Simulation summary

NbFe2BaO6 [No. 146]; MACE-MPA-0 (machine-learned potential); volume: 13.3 Å³ per atom